## tetragonal PTO, Pd_i defect
HSE06 results
remark: a lower state may be missing; a charge may not be stable; this method missed its lab check on levels
FWHM at 300 K of the luminescence from hole capture by a centre of charge +1: 0.69 eV